KAgTe (space group P6$_3$/mmc) was studied in r²SCAN, where its electron effective mass equals 0.11 m_e.